Formula	Symmetry	System	Theory	Remark	Surface energy [J/m²]
hexagonal NaPRa	P-62m	(10-10) facet	r2SCAN	may be polar	0.59
Zn11Sn3Ge4Sb2Te10	I-4m2	(103) surface	r2SCAN+rVV10	-	0.61
tetragonal CoCrLaSi₂	P4/nmm	(104) facet	r2SCAN	-	1.50
α-BeO	-	(11-20) facet	r2SCAN+rVV10	-	1.84
rhombohedral Fe₄N₄Na	R-3m	(01-15) facet	r2SCAN	-	1.17
cubic Ga₄Mn	Im-3m	(100) facet	r2SCAN	-	1.52
Cr2Mn3	I4/mmm	(107) surface	r2SCAN+rVV10	-	2.28
trigonal AgBiHgSnSr₂	P3m1	(10-13) facet	r2SCAN+rVV10	-	0.81
cubic AlCr₄LiS₈	F-43m	(110) facet	r2SCAN	-	0.86
Co3RhIn4	Im-3m	(211) surface	r2SCAN	-	1.32
monoclinic As₄CrV₃Zr₄	Pm	(10-2) facet	r2SCAN	-	1.90
rhombohedral Bi₂InNaSe₄	R-3m	(0001) facet	r2SCAN+rVV10	-	0.30